| crystal | symmetry | case | functional | remark | result |
|---|---|---|---|---|---|
| Cu2Al3 | No. 164 | carbon interstitial complexed with an aluminum vacancy, vacancy on the 1a Al site | LAK + defect scattering theory | not checked against measurements; only metastable, as the same atoms are lower as a pair | residual resistivity in the dilute limit (averaged over directions) 40.1 μΩ cm per at.% |
| PdSi | No. 62 | carbon interstitial complexed with a silicon vacancy | LAK + defect scattering theory | not checked against measurements; another form may be the real one; only metastable, as the same atoms are lower as a pair | residual resistivity in the dilute limit (averaged over directions) 36.9 μΩ cm per at.% |
| HfSi2 | No. 63 | nitrogen interstitial complexed with a silicon vacancy, vacancy on the 4c Si site whose nearest neighbor is Si at 2.58 Å, in a hole beside the vacant site | RPBE + defect scattering theory | not checked against measurements | residual resistivity in the dilute limit (averaged over directions) 72.3 μΩ cm per at.% |
| CoSi2 | No. 225 | one excess Ni atom, having taken the site of one Co, which it pushed off | PBEsol + defect scattering theory | not checked against measurements; less reliable, as a host atom has left its site | residual resistivity in the dilute limit 7.17 μΩ cm per at.% |